* monoclinic GeLi2MgO4 (space group P2/c): r²SCAN, of the electrons alone, at long wavelengths refraction index 1.811, birefringence magnitude 0.052